Computed values

compound & symmetry & case & theory & result \\
\hline
W3MoS8 & Pmm2 & -1% biaxial strain in the (010) plane & PBE+D3(BJ) & largest W–ligand distance in the first coordination shell 2.401 Å; relative change in the (010) interplanar spacing 0.343 % \\
W₂MoSi₆ & C222 & (001)-plane biaxial strain: +0.8% & GGA-PBE & largest W–ligand distance in the first coordination shell 2.706 Å; relative change in the (001) interplanar spacing -0.512 % \\
ordered WGe₀.₅Si₁.₅ & Amm2 & (100)-plane biaxial strain: +1.5% & GGA-PBEsol & largest W–ligand distance in the first coordination shell 2.751 Å; relative change in the (100) interplanar spacing -0.528 % \\
ordered W₀.₈Mo₀.₂N & Cm & +2% uniaxial strain parallel to [100] & GGA-PBE & largest W–ligand distance in the first coordination shell 2.266 Å; ⟨ε⊥⟩ -0.658 % \\
W₃Ag & P2/m & (010)-plane biaxial strain: +2% & GGA-PBE & largest W–ligand distance in the first coordination shell 3.457 Å; relative change in the (010) interplanar spacing -1.848 % \\
ordered W₀.₂₅Mo₀.₇₅S₂ & Pmm2 & (010)-plane biaxial strain: -1.5% & PBE+D3(BJ) & largest W–ligand distance in the first coordination shell 2.396 Å; relative change in the (010) interplanar spacing 0.525 % \\
ordered W₀.₆Mo₀.₄ & Fmmm & (001)-plane biaxial strain: +2% & GGA-PBEsol & largest W–ligand distance in the first coordination shell 2.779 Å; relative change in the (001) interplanar spacing -1.689 % \\
ordered CrW₀.₅Mo₀.₅N₂ & Cm & (100)-plane biaxial strain: +2.4% & GGA-PBE & largest W–ligand distance in the first coordination shell 2.171 Å; relative change in the (100) interplanar spacing -1.413 % \\
ZnCd₂WN₄ & Pc & (001)-plane biaxial strain: +0.75% & r²SCAN & largest W–ligand distance in the first coordination shell 1.892 Å; relative change in the (001) interplanar spacing -0.783 % \\
ordered Ta₀.₅Nb₀.₅W & P2/m & (001)-plane biaxial strain: -1% & GGA-PBEsol & largest W–ligand distance in the first coordination shell 2.813 Å; relative change in the (001) interplanar spacing 1.244 % \\
Ta₄WTiC₆ & C2/m & (100)-plane biaxial strain: -1.2% & r²SCAN & largest W–ligand distance in the first coordination shell 2.234 Å; relative change in the (100) interplanar spacing 0.871 % \\
HfWTi₂Si₄ & Pm & (010)-plane biaxial strain: +3% & r²SCAN & largest W–ligand distance in the first coordination shell 2.791 Å; relative change in the (010) interplanar spacing -2.815 % \\
Ti2W5 & Fmmm & +1.5% uniaxial strain along [001] & GGA-PBEsol & largest W–ligand distance in the first coordination shell 2.764 Å; ⟨ε⊥⟩ -0.425 % \\
ordered W₀.₂₅Mo₀.₇₅Se₂ & Pmm2 & (010)-plane biaxial strain: +0.75% & r²SCAN+rVV10 & largest W–ligand distance in the first coordination shell 2.539 Å \\
W₂MoO₉ & Cmmm & (010)-plane biaxial strain: +2% & GGA-PBE & largest W–ligand distance in the first coordination shell 1.950 Å; relative change in the (010) interplanar spacing -0.622 % \\
ordered Na₀.₅Li₀.₅WO₂ & C2/m & +1.5% uniaxial strain parallel to [010] & GGA-PBEsol & largest W–ligand distance in the first coordination shell 2.154 Å; ⟨ε⊥⟩ -0.344 % \\
TaW₂MoP₄ & Cm & (001)-plane biaxial strain: +1.6% & GGA-PBEsol & largest W–ligand distance in the first coordination shell 2.511 Å; relative change in the (001) interplanar spacing -1.117 % \\
NbW & Cmmm & -0.75% uniaxial strain parallel to [010] & GGA-PBEsol & largest W–ligand distance in the first coordination shell 2.788 Å; ⟨ε⊥⟩ 0.282 % \\
WTiO₄ & Cmmm & +1.5% uniaxial strain parallel to [001] & DFT-LDA & largest W–ligand distance in the first coordination shell 2.003 Å; ⟨ε⊥⟩ -0.463 % \\
TiW & Cmmm & - & GGA-PBE & largest W–ligand distance in the first coordination shell 2.773 Å \\
WReO₆ & Pmma & +1% uniaxial strain parallel to [100] & GGA-PBEsol & largest W–ligand distance in the first coordination shell 1.916 Å; ⟨ε⊥⟩ -0.345 % \\
ZrTaWSi₆ & P2 & -1.5% uniaxial strain parallel to [010] & GGA-PBEsol & largest W–ligand distance in the first coordination shell 2.837 Å; ⟨ε⊥⟩ 0.286 % \\